Computed values

At the LAK with a full core hole on r2SCAN geometries level, an O atom (neighbours Zn at 1.91 Å (which has 4 O), Zn at 1.93 Å (4 O), Zn at 2.02 Å (4 O), Zn at 2.03 Å (4 O)) in amorphous GaZnO_x (Ga/Zn = 1/2) (pristine, quenched model 7, 1 eV broadening, energies calibrated against the measured ZnO peak) (remark: such values missed their lab check; a learned potential made the glass) shows an O K-edge onset energy (σ = 0.25 Mb) of 532.27 eV, an O K-edge XAS intensity-weighted average energy (IWAE, 528–548 eV) of 538.62 eV, an energy of the 1st of 2 peaks in the oxygen K-edge X-ray absorption spectrum of 536.2 eV and an O K-edge absorption peak energy (2nd of 2 peaks) of 544.8 eV. According to hybrid DFT (HSE06), an O atom (bonded to 3 Al at 1.74 to 1.88 Å; 2.5 Å from the defect's centre; 2.0 Å into the amorphous Al2O3 from the interface) at an O vacancy (charge +2; 0.1 Å into the amorphous Al2O3 from the interface) in a stack of bilayer of a-HfO$_{2}$ on top of a-Al$_{2}$O$_{3}$ (remark: one small model of the interface; includes a wider rearrangement of the stack; atoms move off their sites; a lower structure may be missing) has an IAO partial charge on O in the ground state of -0.90 e. According to DFT (PBEsol), Sb ad-cluster of 5 atoms on Pt(111) (unreacted on the surface) (remark: the same calculation in r2SCAN+rVV10 missed its lab check; a larger cell may hold a lower, longer shape) has a flat-lying to heaped or upright conversion energy of 2.34 eV. At the PBE0-D3(BJ)//ωB97X-D3(BJ) level, the gas-phase reaction TiF$_{4}$ + CH$_{3}$SH → Ti(CH$_{3}$S)F$_{3}$ + HF (remark: the same calculation in ωB97M-V missed its lab check on transition metals' reaction enthalpies) shows a Δ$_{r}$H(298 K) of 73.9 kJ/mol. According to harmonic transition-state theory on optB88-vdW//rev-vdW-DF2, the reaction Si2Cl6* → SiCl2SiCl3* + Cl* on Si-terminated PtSi(011) (axes b < a < c) precovered with 5.7 Cl per nm² (surface cell area 1.58 nm²) (remark: the same calculation in rev-vdW-DF2 missed its lab check on clean surfaces' barriers; the surface itself rearranges; DFT didn't follow the whole path; may be too fast, as any rise to the separated fragments isn't counted) has a base-10 logarithm of the forward reaction rate constant in s⁻¹ at 200 °C of -10.5, a base-10 logarithm of the forward reaction rate constant in s⁻¹ at 300 °C of -6.7, a base-10 logarithm of the forward reaction rate constant in s⁻¹ at 400 °C of -3.9 and a base-10 logarithm of the reaction probability per incident gas molecule at 300 °C, if not blocked by the layer of -19.7. According to hybrid DFT (HSE06), the Os$_\text{Si}$ defect in beta-trisilicon tetranitride (charge state -1, total spin 1/2, point group approx. Cs) has a total net spin on nitrogen atoms of 0.28 electrons, a total net spin on osmium atoms of 0.66 electrons and a total net spin on silicon atoms of 0.07 electrons. At the binary-encounter-Bethe (BEB) theory on G0W0 levels//ωB97X-D3(BJ) level, gaseous MoCl3(NEtMe) (name: trichloro(ethylmethylamido)molybdenum) (remark: not checked against measurements) shows an electron-impact TICS at 10 eV of 0.251 Å², an electron-impact TICS at 12 eV of 1.09 Å², an electron-impact TICS at 15 eV of 4.39 Å², an electron-impact TICS at 20 eV of 10.6 Å², an electron-impact TICS at 30 eV of 19.0 Å² and an electron-impact TICS at 50 eV of 25.6 Å². At the hybrid DFT (HSE06) level, C$_\text{O}$-Al$_\text{Hf}$ in HfZrO$_{4}$ (hafnium zirconate) (Pc) (polar orthorhombic phase, Hf and Zr in alternate (001) planes, charge 0, spin 1/2, on the O site with 2 Hf and 1 Zr at a mean 2.11 Å, about C1 symmetry, nucleus: O with 1 Hf at 2.03 Å and 2 Zr at 2.04 to 2.13 Å, 3.06 Å from the atom with the most spin) shows a p-orbital spin population in the atom's PAW sphere of 0.008 electrons. At the LAK on r2SCAN geometries level, an In atom (bonded to 5 O; to 6 O without the defect; 2.63 Å from the defect) at an O vacancy holding two H (charge 0; as two H on metals; the missing O was bonded to 4 In; nearest metals In at 1.9 Å, In at 2.1 Å, In at 2.4 Å, In at 2.6 Å and In at 3.4 Å) in amorphous In-Zn oxide (In:Zn = 2:1) (remark: such values missed their lab check, which had only other elements; a learned potential made the glass; the sign means little, as η is near 1) shows an indium-115 quadrupolar coupling C_Q of 198 MHz. At the HSE06 on r2SCAN geometries level, an In atom (bonded to 4 O; 3.21 Å from the defect) at an O vacancy (charge 0; the missing O was bonded to 2 In and 1 Ga; nearest metals In at 1.6 Å, Ga at 1.6 Å, In at 2.3 Å, In at 3.2 Å and Ga at 3.5 Å) in amorphous InGaO_x (In/Ga = 3/1) (remark: such values missed their lab check, which had only other elements; a learned potential made the glass) shows an indium-115 quadrupolar coupling C_Q of -222 MHz. At the hybrid DFT (HSE06) level, Zn$_\text{Ga}$-Si$_\text{Ga}$ in monoclinic InGaZnO$_{4}$ (indium gallium zinc oxide) (P2/m) (ordered cations, spin moment of 1 μB in the +1 charge state and 0 μB in the 0 charge state) shows a transition level ε(1+/0) measured from the VBM of 0.32 eV and a transition level ε(1+/0) measured down from the CBM of 2.70 eV. At the HSE06 ΔSCF on r2SCAN geometries level, an In atom (neighbours O at 2.11, 2.13, 2.15, 2.19, 2.20 and 2.20 Å; nearest metal In at 3.18 Å; 2.55 Å from the defect) at interstitial H (charge +1; as a hydroxyl; nearest metals In at 2.5 Å, In at 2.6 Å, In at 2.6 Å, In at 3.0 Å and In at 3.4 Å) in non-crystalline In$_{2}$O$_{3}$ (remark: not checked against measurements; a learned potential made the glass; without the cell's charged background, about 0.2 eV higher per unit of positive charge) shows an In 3d chemical shift in binding energy, referenced to the average of all In sites in the defect-free film of 0.19 eV.